According to r2SCAN+rVV10 shifted to the HSE06 gap, C13H10F3N3O2 [P-1, triclinic] has a n∞ of 1.85, an electronic dielectric constant of 3.41, an index of refraction at 589 nm of 1.96, a long-wavelength birefringence of 0.680, an optical anisotropy Δn (589 nm) of 0.880 and a direct optical absorption onset E_onset at 1 μm⁻¹ of 3.29 eV.
According to r2SCAN, LaGeSi [Imma] has a Ge 4p orbital occupancy per atom of 2.7, a germanium 4p band centre (filled states only, Fermi level at zero) of -3.50 eV, a Si 3p orbital occupancy per atom of 2.8 and a silicon 3p band centre (filled states only, Fermi level at zero) of -3.79 eV.